{"formula": "amorphous SiO2 with 4.1 OH/nm²", "case": "reaction O-H* + RuO4 → O-RuO3(OH)* at a full inhibitor layer of butanoic acid (bound by nPrCOOH + OH* → C4H7O2* + H2O; 3.4 per nm²), 1.45 nm² cell, gas at 10 Pa", "xc": "transition-state theory on HSE06-D3(BJ)//r2SCAN+rVV10", "remark": "not checked against measurements; an unconfirmed saddle; its electronic state is in doubt; one patch of a glass that a learned potential made; the product can fall back, so it assumes a further step that takes 1 s; the slab has a lower form; with estimated vibrations", "log10 of the net rate per site in s⁻¹, ignoring competing reactions (150 °C)": -31.7, "log10 of the net rate per site in s⁻¹, ignoring competing reactions (250 °C)": -27.9, "log10 of the net rate per site in s⁻¹, ignoring competing reactions (350 °C)": -25.4}
{"formula": "clean Ru(0001) surface", "case": "reaction Hf(NMe2)4 → Hf(NMe2)3* + NMe2* (Hf(NMe2)4 = tetrakis(dimethylamido)hafnium) at a full inhibitor layer of ethanethiol (bound by EtSH → C2H5S* + ½ H2; 6.3 per nm²), less one molecule per cell,, 1.57 nm² cell, gas at 10 Pa", "xc": "transition-state theory on optB88-vdW//r2SCAN+rVV10", "remark": "not checked against measurements; a structure isn't fully relaxed; from a constrained structure, not a true saddle; the inhibitors move aside, over an unknown barrier; with estimated vibrations", "log10 of the rate constant of the reaction from the adsorbed state in s⁻¹ (250 °C)": -23.2}
{"formula": "gaseous GaCl(NMe2)2", "case": "name: chlorobis(dimethylamido)gallium", "xc": "binary-encounter-Bethe (BEB) theory on Hartree-Fock orbitals with an ωB97M-V threshold", "remark": "not checked against measurements", "total electron-impact ionization cross section at 70 eV [Å²]": 20.8, "total electron-impact ionization cross section at 100 eV [Å²]": 20.4, "total electron-impact ionization cross section at 200 eV [Å²]": 16.4, "total electron-impact ionization cross section at 500 eV [Å²]": 9.88, "total electron-impact ionization cross section at 1000 eV [Å²]": 6.08}
{"formula": "gaseous WSCl4", "case": "name: tetrachlorosulfidotungsten", "xc": "CCSD(T)//ωB97X-D3(BJ)", "remark": "not checked against measurements", "vertical ionization energy [eV]": 10.89, "adiabatic ionization energy [eV]": 10.08, "vertical electron affinity [eV]": 3.23, "adiabatic electron affinity [eV]": 3.48, "anion vertical detachment energy [eV]": 3.59}